First-principles data

Formula & Space group & System & Theory & Result \\
\hline
indium vanadium carbide InVC$_{2}$ & R3m, #160 & (11$\bar{2}$0) surface plane, thickness t = 10.2 Å & rSCAN & theoretical direct band gap 0.590 eV \\
intermetallic NiCu$_{3}$ & Cmmm, #65 & neutral Cu-on-Ni antisite (CuNi), supercell of 32 atoms & GGA-PBEsol & mean outward NN displacement Δr around the defect 0.010 Å; greatest distance moved by any host atom 0.014 Å \\
ordered Sn$_{0.2}$Si$_{0.8}$C & R3m, #160 & - & DFT-LDA & theoretical max. energy gap near E$_{F}$ 1.002 eV; theoretical gap between the highest occupied and lowest unoccupied levels 1.002 eV \\
Ag5Pb2O6 & P-31m & neutral O vacancy, 26-atom cell, from the pure elements & GGA-PBE & formation enthalpy 1.80 eV \\